Calculated properties

We ran LDA on Mg2NiAu [Fm-3m] and found that its softest optical mode frequency at q = 0 (negative if unstable) is 101.6 cm^-1.